r2SCAN predicts that a chemically disordered alloy of TaxHo1−xB2 (x = 0.75) (space group P6/mmm) has a formation energy from the elements of -0.73 eV per atom.
r2SCAN gives As1 S5 Sc7(010) surface (space group Cmcm) (a half-occupied layer of Sc termination above 2 Sc and As) a vacuum work function of 3.91 eV.
r2SCAN predicts that Ho2 In1(11-20) surface (space group P6_3/mmc) (Ho2 In1 termination above Ho2 In1) has a surface relaxation Δz of the outer In atoms (relative to the slab center, outward positive) of -0.07 angstrom.
HSE06 predicts that a chemically disordered alloy of Ba2Y0.25Tm0.75RuO6 (space group Fm-3m) (remark: 4f levels left out) has a theoretical electronic band gap of 2.17 eV.
r²SCAN with HSE06 band edges gives a native sulfur interstitial (S_i) in Pt1 S1 (space group P4_2/m) (at the chemical potential limit most favorable to the defect) a defect formation energy of the +3 charge state for EF at the valence band edge of 2.79 eV, a defect formation energy of the +2 charge state for EF at the valence band edge of 3.00 eV, a defect formation energy of the +1 charge state for EF at the valence band edge of 3.22 eV and a defect formation energy of the 0 charge state for EF at the valence band edge of 4.07 eV.
HSE06 predicts that a tin–scandium defect pair (Sn_Hf–Sc_Hf) in monoclinic HfO2 (space group P2_1/c) has a spin magnetic moment in the +2 charge state of 1 Bohr magnetons, a spin magnetic moment in the 0 charge state of 1 Bohr magnetons, a spin magnetic moment in the -1 charge state of 0 Bohr magnetons and a spin magnetic moment in the -3 charge state of 0 Bohr magnetons.
r2SCAN gives a neutral Si vacancy in pyrite-type SiP2 (space group Pa-3) (Si-rich) (remark: ends as P on Si's site beside a vacancy of P) a formation energy E_f of 2.60 eV.
HSE06 predicts that a fluorine–oxygen defect pair (F_i–O_F) in cubic CaF2 (remark: O_F–F_i(-2) is lower with its parts further apart) has a transition level ε(-/2-) measured from the VBM of 4.82 eV and a transition level ε(-/2-) measured down from the CBM of 4.63 eV.
r²SCAN+rVV10 gives As1 Mn1 Te4 (space group P2/m) a magnetic moment of 0.44 Bohr magnetons per atom.
r²SCAN+U gives As2 Fe2 H2 O10 Pb1(201) surface (space group C2/m) (O termination above 2 O, from the bulk band edges) a CBM depth below vacuum of 5.19 eV.
r2SCAN predicts that Gd1 La15 O24(110) surface (space group C2) (O termination above LaO, from the bulk band edges) has a CBM depth below vacuum of 0.62 eV.
r²SCAN with HSE06 band edges predicts that a vacancy on the tin sublattice (V_Sn) in As4 Si1 Sn1 Zn2 (space group I-4) (at the chemical potential limit most favorable to the defect) (remark: further charges may be stable) has a defect formation energy of the +2 charge state for EF at the valence band edge of 1.51 eV, a defect formation energy of the +1 charge state for EF at the valence band edge of 1.83 eV, a defect formation energy of the 0 charge state for EF at the valence band edge of 2.28 eV, a defect formation energy of the -1 charge state for EF at the valence band edge of 3.66 eV, a defect formation energy of the -2 charge state for EF at the valence band edge of 4.48 eV and a defect formation energy of the -3 charge state for EF at the valence band edge of 5.28 eV.
r2SCAN predicts that a neutral vacancy on the rhodium sublattice (V_Rh) in Ba1 In3 Mg1 Rh1 (space group Pmma) (Rh-rich conditions) has a formation energy E_f of 1.59 eV.
HSE06 gives a vacancy on the yttrium sublattice (V_Y) in Cu1 O6 Y3 (space group P-1) (Wyckoff site 2i, x = 0.39, y = 0.47, z = 0.73) (remark: further charges may be stable) a transition level ε(-/3-) measured from the VBM of 1.85 eV and a transition level ε(-/3-) measured down from the CBM of 0.41 eV.
r2SCAN predicts that Ba2 Pt1 Sr1(011) surface (space group Pnna) (Ba termination above Ba and Pt) has a vacuum work function of 2.28 eV.
HSE06 gives La2 O9 Si1 Ti2(010) surface (space group C2/m) (Ti (out of TiO4) termination above 4 O (out of TiO4) and O, from the bulk band edges) an ionization potential (IP) of 7.67 eV.